We ran r2SCAN meta-GGA on MnTaGe (P-62m) (remark: metallic, and in good metals electrons carry most of the heat) and found that its bulk over shear modulus is 1.71, its longitudinal sound speed is 5.00 km/s, its transverse sound speed is 2.87 km/s, its mean sound speed is 3.18 km/s, its Debye temperature is 385 K and its minimum lattice thermal conductivity is 0.98 W/(m K).
When MgIr2Zn3Ge2 (P3m1) is calculated with r2SCAN meta-GGA (remark: metallic, and in good metals electrons carry most of the heat), the bulk over shear modulus is 2.32, the longitudinal sound speed is 4.75 km/s, the transverse sound speed is 2.49 km/s, the mean sound speed is 2.78 km/s, the Debye temperature is 330 K and the minimum lattice thermal conductivity is 0.86 W/(m K).
We ran r2SCAN meta-GGA on FeCrCaP2 (I-4m2) (remark: metallic, and in good metals electrons carry most of the heat) and found that its bulk over shear modulus is 1.28, its longitudinal sound speed is 5.36 km/s, its transverse sound speed is 3.32 km/s, its mean sound speed is 3.66 km/s, its Debye temperature is 428 K and its minimum lattice thermal conductivity is 1.0 W/(m K).
We ran r2SCAN meta-GGA on AlHf2Ge3 (Amm2) (remark: metallic, and in good metals electrons carry most of the heat) and found that its bulk over shear modulus is 1.46, its longitudinal sound speed is 4.96 km/s, its transverse sound speed is 2.97 km/s, its mean sound speed is 3.28 km/s, its Debye temperature is 376 K and its minimum lattice thermal conductivity is 0.89 W/(m K).
When CaY2InN (P4/mmm) is calculated with r2SCAN meta-GGA (remark: metallic, and in good metals electrons carry most of the heat), the bulk over shear modulus is 1.22, the longitudinal sound speed is 5.74 km/s, the transverse sound speed is 3.59 km/s, the mean sound speed is 3.96 km/s, the Debye temperature is 417 K and the minimum lattice thermal conductivity is 0.90 W/(m K).
When Ba3YSb2O9 (P-3m1) is calculated with r2SCAN meta-GGA (remark: metallic, and in good metals electrons carry most of the heat), the bulk over shear modulus is 1.67, the longitudinal sound speed is 6.17 km/s, the transverse sound speed is 3.56 km/s, the mean sound speed is 3.95 km/s, the Debye temperature is 476 K and the minimum lattice thermal conductivity is 1.2 W/(m K).
We ran r2SCAN meta-GGA on AgSrGe (P-6m2) (remark: metallic, and in good metals electrons carry most of the heat) and found that its bulk over shear modulus is 1.82, its longitudinal sound speed is 3.68 km/s, its transverse sound speed is 2.07 km/s, its mean sound speed is 2.31 km/s, its Debye temperature is 235 K and its minimum lattice thermal conductivity is 0.51 W/(m K).
We ran r2SCAN meta-GGA on In4Mg6Sr (P-6m2) (remark: metallic, and in good metals electrons carry most of the heat) and found that its bulk over shear modulus is 2.00, its longitudinal sound speed is 4.09 km/s, its transverse sound speed is 2.24 km/s, its mean sound speed is 2.49 km/s, its Debye temperature is 253 K and its minimum lattice thermal conductivity is 0.55 W/(m K).
We ran r2SCAN+U on BaLa2TiO5 (Immm) and found that its bulk over shear modulus is 2.39, its longitudinal sound speed is 5.58 km/s, its transverse sound speed is 2.89 km/s, its mean sound speed is 3.24 km/s, its Debye temperature is 385 K and its minimum lattice thermal conductivity is 1.0 W/(m K).
When Hf2ZrNi2Rh2As4 (Pm) is calculated with r2SCAN meta-GGA (remark: metallic, and in good metals electrons carry most of the heat), the bulk over shear modulus is 2.46, the longitudinal sound speed is 4.94 km/s, the transverse sound speed is 2.53 km/s, the mean sound speed is 2.84 km/s, the Debye temperature is 331 K and the minimum lattice thermal conductivity is 0.86 W/(m K).
When SrLa2MgN (P4/mmm) is calculated with r2SCAN+rVV10 (remark: metallic, and in good metals electrons carry most of the heat), the bulk over shear modulus is 1.76, the longitudinal sound speed is 4.32 km/s, the transverse sound speed is 2.46 km/s, the mean sound speed is 2.73 km/s, the Debye temperature is 266 K and the minimum lattice thermal conductivity is 0.55 W/(m K).
When Hf3In (I4/mmm) is calculated with r2SCAN meta-GGA (remark: metallic, and in good metals electrons carry most of the heat), the bulk over shear modulus is 1.71, the longitudinal sound speed is 3.97 km/s, the transverse sound speed is 2.27 km/s, the mean sound speed is 2.53 km/s, the Debye temperature is 269 K and the minimum lattice thermal conductivity is 0.61 W/(m K).
We ran r2SCAN meta-GGA on CoUAs2 (P4/nmm) (remark: metallic, and in good metals electrons carry most of the heat) and found that its bulk over shear modulus is 1.60, its longitudinal sound speed is 4.32 km/s, its transverse sound speed is 2.53 km/s, its mean sound speed is 2.80 km/s, its Debye temperature is 318 K and its minimum lattice thermal conductivity is 0.76 W/(m K).
We ran r2SCAN meta-GGA on KCu2VSe4 (Ama2) and found that its bulk over shear modulus is 2.28, its longitudinal sound speed is 2.91 km/s, its transverse sound speed is 1.53 km/s, its mean sound speed is 1.71 km/s, its Debye temperature is 175 K and its minimum lattice thermal conductivity is 0.39 W/(m K).
We ran r2SCAN+U on Ca3Cr3P4O16 (P-1) and found that its bulk over shear modulus is 1.93, its longitudinal sound speed is 6.34 km/s, its transverse sound speed is 3.51 km/s, its mean sound speed is 3.91 km/s, its Debye temperature is 498 K and its minimum lattice thermal conductivity is 1.4 W/(m K).
We ran r2SCAN meta-GGA on ZnSnF4 (P1) and found that its bulk over shear modulus is 1.61, its longitudinal sound speed is 3.07 km/s, its transverse sound speed is 1.79 km/s, its mean sound speed is 1.98 km/s, its Debye temperature is 242 K and its minimum lattice thermal conductivity is 0.62 W/(m K).
We ran r2SCAN meta-GGA on CuScSnS3 (Cmc21) and found that its bulk over shear modulus is 1.44, its longitudinal sound speed is 4.46 km/s, its transverse sound speed is 2.68 km/s, its mean sound speed is 2.96 km/s, its Debye temperature is 323 K and its minimum lattice thermal conductivity is 0.73 W/(m K).
When Tutton salt Tl2Zn(SO4)2·6H2O is calculated with r2SCAN meta-GGA, the bulk over shear modulus is 3.01, the longitudinal sound speed is 3.29 km/s, the transverse sound speed is 1.58 km/s, the mean sound speed is 1.78 km/s, the Debye temperature is 239 K and the minimum lattice thermal conductivity is 0.73 W/(m K).
We ran r2SCAN meta-GGA on CoPd2Pt2 (I4/mmm) (remark: metallic, and in good metals electrons carry most of the heat) and found that its bulk over shear modulus is 2.63, its longitudinal sound speed is 4.61 km/s, its transverse sound speed is 2.32 km/s, its mean sound speed is 2.60 km/s, its Debye temperature is 318 K and its minimum lattice thermal conductivity is 0.87 W/(m K).
We ran r2SCAN meta-GGA on Al2IrRhNi2Ti2 (P-4m2) and found that its bulk over shear modulus is 2.50, its longitudinal sound speed is 5.95 km/s, its transverse sound speed is 3.04 km/s, its mean sound speed is 3.41 km/s, its Debye temperature is 426 K and its minimum lattice thermal conductivity is 1.2 W/(m K).
We ran r2SCAN meta-GGA on Au2Pt7Sr3 (R-3m) (remark: metallic, and in good metals electrons carry most of the heat) and found that its bulk over shear modulus is 2.64, its longitudinal sound speed is 3.83 km/s, its transverse sound speed is 1.92 km/s, its mean sound speed is 2.16 km/s, its Debye temperature is 238 K and its minimum lattice thermal conductivity is 0.58 W/(m K).
When Gd2SiO4Te (Pbcm) is calculated with r2SCAN meta-GGA, the bulk over shear modulus is 2.06, the longitudinal sound speed is 5.18 km/s, the transverse sound speed is 2.81 km/s, the mean sound speed is 3.14 km/s, the Debye temperature is 377 K and the minimum lattice thermal conductivity is 0.98 W/(m K).
We ran r2SCAN meta-GGA on SnInSrBa (Amm2) (remark: metallic, and in good metals electrons carry most of the heat) and found that its bulk over shear modulus is 1.49, its longitudinal sound speed is 3.36 km/s, its transverse sound speed is 2.00 km/s, its mean sound speed is 2.22 km/s, its Debye temperature is 196 K and its minimum lattice thermal conductivity is 0.36 W/(m K).
We ran r2SCAN meta-GGA on Pd5Te (C2/m) (remark: metallic, and in good metals electrons carry most of the heat) and found that its bulk over shear modulus is 4.07, its longitudinal sound speed is 4.16 km/s, its transverse sound speed is 1.79 km/s, its mean sound speed is 2.02 km/s, its Debye temperature is 238 K and its minimum lattice thermal conductivity is 0.67 W/(m K).
We ran r2SCAN meta-GGA on Ga2Pd5Sr (Immm) (remark: metallic, and in good metals electrons carry most of the heat) and found that its bulk over shear modulus is 2.61, its longitudinal sound speed is 4.36 km/s, its transverse sound speed is 2.20 km/s, its mean sound speed is 2.46 km/s, its Debye temperature is 280 K and its minimum lattice thermal conductivity is 0.71 W/(m K).
We ran r2SCAN meta-GGA on Fe6MgGe6 (P6/mmm) (remark: metallic, and in good metals electrons carry most of the heat) and found that its bulk over shear modulus is 1.71, its longitudinal sound speed is 5.55 km/s, its transverse sound speed is 3.18 km/s, its mean sound speed is 3.54 km/s, its Debye temperature is 438 K and its minimum lattice thermal conductivity is 1.2 W/(m K).
When Nd2WO6 (P212121) is calculated with r2SCAN meta-GGA, the bulk over shear modulus is 2.34, the longitudinal sound speed is 5.32 km/s, the transverse sound speed is 2.77 km/s, the mean sound speed is 3.10 km/s, the Debye temperature is 381 K and the minimum lattice thermal conductivity is 1.0 W/(m K).
When AuBa3NaO6 (R-3c) is calculated with r2SCAN meta-GGA, the bulk over shear modulus is 1.99, the longitudinal sound speed is 4.73 km/s, the transverse sound speed is 2.59 km/s, the mean sound speed is 2.89 km/s, the Debye temperature is 340 K and the minimum lattice thermal conductivity is 0.86 W/(m K).
When Ga2MnBa4S6F4 (Cmce) is calculated with r2SCAN meta-GGA, the bulk over shear modulus is 1.96, the longitudinal sound speed is 4.43 km/s, the transverse sound speed is 2.44 km/s, the mean sound speed is 2.72 km/s, the Debye temperature is 290 K and the minimum lattice thermal conductivity is 0.66 W/(m K).
When Pd9CuSn2 (P4/mmm) is calculated with r2SCAN meta-GGA (remark: metallic, and in good metals electrons carry most of the heat), the bulk over shear modulus is 4.25, the longitudinal sound speed is 4.44 km/s, the transverse sound speed is 1.88 km/s, the mean sound speed is 2.12 km/s, the Debye temperature is 254 K and the minimum lattice thermal conductivity is 0.74 W/(m K).
When AlGaCu2Y (P4/nmm) is calculated with r2SCAN meta-GGA (remark: metallic, and in good metals electrons carry most of the heat), the bulk over shear modulus is 2.38, the longitudinal sound speed is 5.16 km/s, the transverse sound speed is 2.68 km/s, the mean sound speed is 3.00 km/s, the Debye temperature is 347 K and the minimum lattice thermal conductivity is 0.89 W/(m K).
When In2Mg2Se5 (P-3m1) is calculated with r2SCAN+rVV10, the bulk over shear modulus is 2.14, the longitudinal sound speed is 3.54 km/s, the transverse sound speed is 1.90 km/s, the mean sound speed is 2.12 km/s, the Debye temperature is 215 K and the minimum lattice thermal conductivity is 0.47 W/(m K).